With r2SCAN+rVV10, we obtain for ScCl4 in C2/m an average Bader charge of Sc of 2.01 e and an average Bader charge of Cl of -0.50 e.
With r2SCAN, we obtain for Mg<sub>2</sub>NiAg in P4/mmm, no. 123 an average Bader charge of Mg of 1.56 e, an average Bader charge of Ni of -1.52 e and an average Bader charge of Ag of -1.60 e.